Calculated properties

Formula, Symmetry, System, Method, Remark, Result
substitutional N on the O site near the interface of SiO2 on the polar faces of GaN, -, "depth 2.6 Å in a-SiO2 from interface 2 with the N face (000-1) of GaN, site with 2 Si neighbours", TASK, one site in one model; includes a wider rearrangement of the stack; not converged with the cell's size; the same calculation in HSE06 missed its lab check, U_eff (q = +2) -0.12 eV; U_eff (q = +1) 0.26 eV
rhombohedral LaAlO3, R-3c, "Si on O's site, with the pure elements as reservoirs", r2SCAN with HSE06 band edges, an unsure finite-size correction; not checked against measurements, formation energy with the Fermi level at midgap 9.70 eV; favoured charge state with the Fermi energy at the middle of the band gap 4 e
a-InGaZnO (In:Ga:Zn = 3:1:1), -, "Zn atom (bonded to 4 O; 2.37 Å from the defect) at interstitial H (charge +1; as a hydroxyl; nearest metals Zn at 2.4 Å, Zn at 2.4 Å, In at 2.7 Å, In at 2.9 Å and Ga at 3.0 Å)", HSE06 on r2SCAN geometries, such values missed their lab check; a learned potential made the glass, ⁶⁷Zn NQCC (C_Q) 7.2 MHz
gaseous AlCl2(NCO), -, name: dichloro(isocyanato)aluminium, binary-encounter-Bethe (BEB) theory on G0W0 levels//ωB97X-D3(BJ), this method missed its lab check, peak electron-impact TICS 13.3 Å²
aluminum nitride, -, "defect pair of a Zn-on-Al substitution and a Zn-on-Al substitution (Zn_Al–Zn_Al), charge 0, spin 1, about Cs symmetry, nucleus: Al with 4 N at 1.87 to 1.90 Å, 4.38 Å from the atom with the most spin, mean of 2 alike", r2SCAN on HSE06 geometries, sensitive to the k-mesh, ²⁷Al CQ 4.47 MHz; Voronoi spin population of the atom -0.003 electrons
V at the Σ11 (113)[1-10] symmetric tilt grain boundary in fcc Cu, -, "most stable site, one solute atom per 0.85 nm²", r2SCAN, -, nearest Cu neighbor distance of the V solute 2.56 angstrom; Bader charge on the V solute atom 1.02 e; magnetic moment of the V solute (Hirshfeld) 2.17 Bohr magnetons; V solute Voronoi volume 12.7 Å³
a shorted capacitor of tetragonal (P4mm) PbTiO3 (001) between Rh(001) electrodes, -, "16 cation planes thick, ending in TiO2 below and PbO above, fcc Rh strained to fit the film, abrupt single-domain model, polarized away from the top interface", PBEsol with a finer k-mesh on r2SCAN+rVV10 geometries, "the same calculation in HSE06 missed its lab check; carriers spilled into the film in r2SCAN+rVV10, so barriers and fields reflect a pinned band edge, not the interface", Schottky barrier for electrons ΦBn (P away from the contact) 0.77 eV; electron Schottky barrier height with polarization pointing toward the interface -0.31 eV; EF − EV at the interface that the polarisation points away from 0.86 eV; p-type SBH (polarization into the interface) 1.94 eV
O interstitial near the amorphous SiO2/amorphous InGaZnO4 interface, -, "5.1 Å into a-InGaZnO4 from interface 1, q = +2: 1 O neighbours, q = 0: 1 Ga + 1 In + 1 Zn neighbours", TASK, one site in one model; shallow levels aren't counted; includes a wider rearrangement of the stack; the defect moves or rebonds away from this site; its depth differs with its charge, preferred charge state for a Fermi level at the valence band top of amorphous InGaZnO4 2 e; stable charge state at the CBM of amorphous InGaZnO4 0.00 e
"vacant O site with 2 N occupying 2 adjacent O sites, near the amorphous Al2O3/amorphous InGaZnO4 interface", -, "z = 1.2 Å into amorphous Al2O3, with z = 0 at interface 1", HSE06, one site in one model; this method missed its lab check, "14N isotropic hyperfine interaction at the main spin-bearing atom, charge state +4 35.0 MHz"
a-InGaZnO (In:Ga:Zn = 2:3:1), -, "O atom (bonded to 2 Ga and 1 Zn at 1.87 to 1.94 Å), quenched sample no. 4, free of defects", LAK on r2SCAN geometries, "such values missed their lab check; a learned potential made the glass; the sign means little, as η is near 1", ¹⁷O NMR quadrupolar coupling parameter C_Q 5.19 MHz
diffusion of the pair of substitutional S and a vacancy on Al sites along the Σ5 (310)[001] symmetric tilt grain boundary in CsCl-type RuAl, -, -, RPBE, not checked against measurements; a lower path may exist, barrier height for diffusive migration along [001] 1.71 eV
reaction [CH3][N]1[SiH]2[N]([CH3])[C]12[CH3]* → [CH3][N]1[Si]2[N]([CH3])[C]12[CH3]* + H* on Ni/Si-terminated NiSi(010) (axes b < a < c), -, -, RPBE//rev-vdW-DF2, a pose with a barely broken bond is lower; it probably has a faster way to split; the top lies below the separated reactants or products, reaction barrier measured from the adsorbed reactant -0.15 eV
S GB diffusion in fcc Ir (along the Σ3(112)[1-10] STGB), -, -, PBEsol, the same calculation in r2SCAN missed its lab check, "Em of the S–vacancy complex on Ir sites, ∥ [1-10] 1.65 eV; Em of the S–vacancy complex on Ir sites, ∥ [11-1] 1.74 eV; migration energy of the S interstitial or interstitialcy along [1-10] 0.63 eV; migration energy of the S interstitial or interstitialcy along [11-1] 3.53 eV"
"Ge(GeH3)3-H + H2O2 + HCl in water, oxidation at the Ge-H bond (cluster model of germanium)", -, "one-step oxidation mechanism, with 3 additional explicit waters, etchant as a preformed complex at 1 M", ωB97M-V/SMD//B3LYP-D4, this method missed its lab check, "Gibbs free energy of the reactant complex relative to the separated reactants at 25 °C 31.7 kJ mol⁻¹; relative free energy of the TS (Ge-H and O-O cleavage with Ge-O and H-O formation, separated reactants = 0, 25 °C) 123.1 kJ mol⁻¹; relative Gibbs energy of the post-reaction complex (25 °C, separated reactants as zero) -355.1 kJ mol⁻¹"
atomic H adsorbed on Co/Si-terminated CoSi(100) precovered with 10.2 H per nm², -, 1.56 nm² cell, RPBE//rev-vdW-DF2, the same calculation in rev-vdW-DF2 missed its lab check on clean surfaces, "ΔE_form, H2(g) reference 0.15 eV"
Ni(001)/P4mm-PbZr0.5Ti0.5O3(001)/Ni(001) junction in short circuit, -, "16 cation planes thick, ending in (Zr,Ti)O2 below and PbO above, ordered alloy, fcc Ni strained to fit the film, single domain, polarized away from the top interface, planes counted from the interface that the polarization points away from", r2SCAN+rVV10, not checked against measurements; an interface reacted, average cation charge from Bader analysis in cation layer 13 1.40 e; average cation charge from Bader analysis in cation layer 14 2.46 e; average cation charge from Bader analysis in cation layer 15 1.35 e; average cation charge from Bader analysis in cation layer 16 2.16 e